compound  symmetry  method  formation energy [eV/atom]
Fe6Co3Sn7  R-3m, No. 166  DFT (PBE)  0.0